With PBEsol, we obtain for Zr diffusion along the coincident-site Cu(111)/TaN(0001) heterointerface (N-terminated, WC-type TaN) (periodic interface cell with 4:3 surface cells, 30° between the lattices, TaN strain -0.6% × -0.6%) (remark: the same calculation in r2SCAN missed its lab check; an idealized interface) an energy change on segregation from the lowest-energy site in bulk Cu (negative if energetically favourable) of -3.01 eV. Calculations on the aqueous conversion of [Ce(NO2)(H2O)7]²⁺ (distorted capped square antiprismatic, doublet, ligand bound by 2 O) to [Ce(NO2)(H2O)8]²⁺ (capped square antiprismatic, doublet, ligand bound by 1 O) (balanced by liquid water; ligand, in any protonation state: nitrite) with PBE0-D3(BJ)/SMD//B3LYP-D4 with no outer waters (remark: not checked against measurements) yield a standard ΔG at 25 °C of 14.5 kJ/mol. Calculations on an In atom (neighbours O at 2.06, 2.07, 2.10, 2.15 and 2.34 Å; nearest metal Ga at 2.97 Å; 4.13 Å from the defect) at an O vacancy with one H 3.1 Å away (charge 0; as H on metal; the missing O was bonded to 1 In, 1 Ga and 2 Zn; the metals nearest to the vacant site are Zn at 1.9 Å, In at 2.2 Å, In at 2.4 Å, Ga at 2.7 Å and Ga at 3.4 Å) in amorphous In-Ga-Zn oxide (In:Ga:Zn = 4:2:3) with HSE06 on r²SCAN geometries (remark: a learned potential made the glass; it may ionize in a larger cell; this form is never the stable one in HSE06) yield a s-like net spin within the atom's PAW radius of 0.004 electrons, a p contribution to the atom's net spin in its projector augmented-wave (PAW) sphere of 0.003 electrons and a d contribution to the atomic spin moment inside the PAW sphere of 0.001 electrons. With RPBE, we obtain for silicon dangling bond with two Si neighbors and one O neighbor, near the interface between Si(001) and HfO2 (0.6 Å into the Si from interface 2, the lower (001) face of Si against HfO2, total charge 0, reaction: among the atoms of Si-F + H2O, a step that breaks Si-F, Hf-O, O-Hf, Hf-O and O-H and forms Si-O, O-Hf, O-H, Hf-F and Hf-O) (remark: one path at one site in one model; an end point may not be fully relaxed; the products have a lower arrangement; not checked against measurements) a reaction energy (negative = exothermic) of 1.47 eV. Calculations on the gas-phase dissociative ionization e⁻ + NbCl5(NMe3) → NbCl4(NMe3)⁺ + Cl + 2 e⁻ with B2GP-PLYP-D3(BJ)//ωB97X-D3(BJ) (remark: not checked against measurements) yield a 0 K thermochemical limit for the reaction of 9.86 eV. With r²SCAN with semicore states, we obtain for an O atom (bonded to 2 In and 1 Zn at 1.89 to 2.09 Å) in amorphous ternary oxide containing indium and zinc in a mole ratio of 1 to 2 (undefected host, quenched structure no. 5) (remark: such values missed their lab check; a learned potential made the glass) a ¹⁷O QCC (C_Q) of 4.61 MHz. With TASK, we obtain for a Ga vacancy with added H near the interface of amorphous HfO2 on amorphous InGaZnO4 (1.0 Å into the amorphous InGaZnO4 from interface 1) (remark: one site in one model; the glass itself may hold the carrier; includes a wider rearrangement of the stack; an unsure charge correction; its depth differs with its charge; the same calculation in HSE06 missed its lab check) an ε(+3/+1) − E_VBM, a-InGaZnO4 of 0.46 eV and an ε(+1/0) − E_VBM, a-InGaZnO4 of 0.76 eV. With PBEsol on r²SCAN geometries, we obtain for palladium vacancy (V_Pd) diffusion in palladium silicide (Pd2Si) (P-62m) (self-diffusion, chemical potentials bounded by the elemental phases or spontaneous vacancy formation, competing compounds not considered) (remark: the same calculation in r2SCAN missed its lab check; diffusion in real samples may be far faster) an activation energy of diffusion with equilibrium vacancies, Pd-rich of 2.86 eV and an activation energy of diffusion with equilibrium vacancies, Si-rich of 1.71 eV. Calculations on the etch step (*Ge)2GeBr2 + H2O(g) → (*Ge)GeBr2(OH) + *GeH (H2O breaking the Ge-Ge back bond; once the site has reacted with 1 Br2) on Br/Ge(100)-(2×1) with Br-Ge-Ge-Br dimers (computational cell spanning 1.28 nm² in the surface plane) with HSE06-D3(BJ)//r²SCAN+rVV10 (remark: r2SCAN+rVV10 missed its lab check on barriers; a higher saddle may lie on the way; includes the strain of a crowded layer; one ligand starts as a bridge to another atom; other bonds change too; the saddle covers only a later part of the step; the saddle covers only part of the step) yield an activation energy of the reverse reaction of 0.79 eV. Calculations on a regular Ge-Ge bond near the interface of GeO2 on Ge(001) (model 2) (0.0 Å into the Ge from interface 1, total charge 0, reaction: Ge-Ge + HF → Ge-F + H-Ge) with r²SCAN+rVV10 + transition-state theory with a kT/h prefactor (remark: one path at one site in one model; may include a change elsewhere in the stack; not checked against measurements) yield a common logarithm of the forward rate coefficient in s⁻¹, with zero-point correction, at 125 °C of -8.1 and a common logarithm of the forward rate coefficient in s⁻¹, with zero-point correction, at 400 °C of 0.7. With HSE06 ΔSCF on r²SCAN+rVV10 geometries, we obtain for a Cl atom (in Cl4Ta; bonded to Ta; one of 3 alike) of reacted TaCl5 (split into Cl4Ta (on Si) and Cl (on Si)) on bare (100)-oriented silicon surface with asymmetric dimers in a primitive (2×2) pattern (adsorbed at an areal density of 0.85/nm²) (remark: not checked against measurements; other products may be lower; less sure, as electrons probably drifted into a level that the hole pulls down) a core-level Cl 2p3/2 binding-energy shift relative to Cl bonded to Ta in gaseous TaCl5, a mean over 5 such atoms of -1.79 eV. Calculations on atomic F on tetragonal-phase WSi2(112), Si termination, precovered by 16.9 F per nm² (1.24 nm² of surface per periodic cell) with rev-vdW-DF2 (remark: this method missed its lab check on clean surfaces; the surface itself rearranges; the layer rearranges into a lower form than its reference; the layer has a lower arrangement that the search missed; may include a further rebuilding of the surface) yield an adsorption energy, with more negative values meaning stronger binding of -4.53 eV and a ΔE_ads relative to the clean surface (positive = weaker adsorption) of 1.13 eV. Calculations on the reaction Si3H8* → SiH3SiH2* + SiH3* on Ru/Si-terminated CsCl-type RuSi(110) precovered with 3.1 PF3 per nm² (0.97 nm² of surface per periodic cell) with optB88-vdW//rev-vdW-DF2 (remark: the same calculation in rev-vdW-DF2 missed its lab check on clean surfaces' barriers; an adsorbate has partly split; it may split as it lands; the saddle has no imaginary mode on a rigid slab; the barrier may be too low, as DFT didn't follow the whole path) yield a forward activation barrier from the adsorbed reactant of 1.04 eV. Calculations on the band of the N-H stretch of NH bonded to Hf and Si (one mode per cell) at the reacting site after the step N-H* + HfCl4 → N-HfCl3* + HCl on a-Si3N4 with NH2 and NH surface densities of 4.3 and 4.3 nm⁻² (cell covering 1.2 square nanometres) with PBEsol (remark: not checked against measurements; one small patch, and a learned potential made the glass; the product may have lower forms) yield an IR intensity per cell with the field normal to the surface of 1.8 km/mol. With LAK on r²SCAN geometries, we obtain for a Ga atom (bonded to 6 O; 3.42 Å from the defect) at interstitial H (charge -1; as a hydroxyl; nearest metals In at 2.6 Å, In at 2.6 Å, Ga at 2.7 Å, In at 2.7 Å and Ga at 3.0 Å) in amorphous In-Ga-Zn-O (In:Ga:Zn = 3:2:1) (remark: such values missed their lab check; a learned potential made the glass; it may ionize in a larger cell; metals trap two of the electrons, and in HSE06 such forms are almost never as stable as charge +1) a ⁷¹Ga quadrupolar coupling constant C_Q of -15.6 MHz. Calculations on polar orthorhombic (Pca21) Hf0.5Zr0.5O2 with Y on 9.38% of the cation sites and V on 9.38% of the cation sites (stress-free, one quasi-random Hf13Zr13Y3V3O64 cell, lowest unconstrained path found for polarization reversal in 32 formula units) with PBEsol (remark: not checked against measurements; the polar phase is strongly distorted; the path passes a structure below both polar states) yield a barrier height for polarization switching of 15.1 meV per formula unit. Calculations on the gas-phase ligand exchange SnCl4 + Al(N(CH3)2)3 → Sn(N(CH3)2)Cl3 + Al(N(CH3)2)2Cl with PW6B95-D3(BJ)//ωB97X-D3(BJ) (remark: not checked against measurements) yield a H(products) − H(reactants) at 298 K of -16.8 kJ/mol. With LAK on r²SCAN geometries, we obtain for an H atom (neighbours Ga at 1.66 Å (which has 4 O), Zn at 1.70 Å (4 O); nearest O at 2.46 and 2.56 Å) at an O vacancy holding two H (charge 0; as two H on metals; the missing O was bonded to 2 In, 1 Ga and 1 Zn; nearest metals In at 2.0 Å, In at 2.2 Å, Ga at 2.3 Å, Zn at 2.8 Å and Ga at 3.3 Å) in amorphous In-Ga-Zn-O (In:Ga:Zn = 3:1:2) (remark: such values missed their lab check, which had only other elements; a learned potential made the glass; includes a lasting rearrangement of the glass) a quadrupolar coupling C_Q(²H) of 0.088 MHz and an electric field gradient asymmetry parameter of 0.15. With harmonic transition-state theory on rev-vdW-DF2, we obtain for the reaction Ti(CH3)2Cp2* → Ti(CH2)(CH3)Cp2* + H* on Si/Ti-terminated C54-TiSi2(131) (axes a < b < c) (remark: this method missed its lab check on barriers; the barrier may be too low, as DFT didn't follow the whole path) a log₁₀ of the forward rate constant kf (s⁻¹) at 200 °C of 5.5, a log₁₀ of the forward rate constant kf (s⁻¹) at 300 °C of 6.7, a log₁₀ of the forward rate constant kf (s⁻¹) at 400 °C of 7.5 and a log10 of the reactive sticking probability at 300 °C of 0.0. Calculations on a Si-centred dangling bond with mixed Si₂Ge back-bonding near SiO2 on Si-strained Si0.75Ge0.25(110) (0.8 Å into the Si0.75Ge0.25 from interface 2, total charge 0, reaction: Si• + H2O → Si-OH + H) with HSE06 + transition-state theory with a kT/h prefactor (remark: one path at one site in one model; the bonds that change differ from those named; the released atom ends up bonded, not free; an end point may not be fully relaxed; not checked against measurements) yield a log10 kr (s⁻¹, ZPE-corrected, T = 125 °C) of 8.5 and a log10 kr (s⁻¹, ZPE-corrected, T = 400 °C) of 10.5. Calculations on an In atom (bonded to 6 O; 2.67 Å from the defect) at interstitial H (charge +1; as a hydroxyl; nearest metals Zn at 2.4 Å, In at 2.6 Å, In at 2.7 Å, In at 2.7 Å and Zn at 3.0 Å) in amorphous In-Zn oxide (In:Zn = 2:1) with r2SCAN (remark: such values missed their lab check, which had only other elements; a learned potential made the glass; includes a lasting rearrangement of the glass) yield a ¹¹⁵In quadrupole coupling C_Q (eQV_zz/h) of -130 MHz and an electric field gradient asymmetry parameter of 0.63. Calculations on an O atom (bonded to 1 In, 1 Ga and 2 Zn; 2.86 Å from the defect) at an O vacancy holding one H (charge -1; as H on metal; the missing O was bonded to 2 In, 1 Ga and 1 Zn; nearest metals In at 2.0 Å, In at 2.2 Å, Zn at 2.5 Å, Ga at 3.0 Å and Zn at 3.1 Å) in amorphous In-Ga-Zn-O (In:Ga:Zn = 2:1:3) with HSE06 on r²SCAN geometries (remark: such values missed their lab check; a learned potential made the glass; metals trap two of the electrons, and in HSE06 such forms are almost never as stable as charge +1) yield a ¹⁷O QCC (C_Q) of 3.52 MHz. Calculations on the recoil ejection of OH from the surface of trimethylsilylated amorphous SiO2 (2.1 OSiMe3 and 2.1 OH per nm²) (single trajectory, recoil energy 8.33 eV, whole OH group kicked along the outward surface normal, 1 O–Si bond to the surface, group's O atom 4.09 Å below the topmost atom, 1.45 nm² cell, 0 K) with r²SCAN molecular dynamics (remark: may be off, as the trajectory didn't conserve energy well; a learned potential made the glass) yield a strongest force attracting the OH species back towards the surface of 4.02 eV/Å, a vertical displacement of OH at maximum force of 0.95 Å, an OH desorption angle, measured from the normal as it comes clear of 48 deg, an in-plane COM kinetic energy of the outgoing OH as it escapes the surface of 0.05 eV, an internal kinetic energy E_kin,int of OH on clearing the surface of 0.02 eV and a kinetic energy Ek of the slab as the OH comes free of the surface of 0.83 eV. With r²SCAN-D4//ωB97X-D3(BJ), we obtain for the gas-phase Hf(CH3)3F···Al(CH3)3 adduct formed prior to ligand exchange to Hf(CH3)4 and Al(CH3)2F (S = 0) (remark: not checked against measurements) a ΔH_298 with respect to the isolated reactants of -75.2 kJ/mol.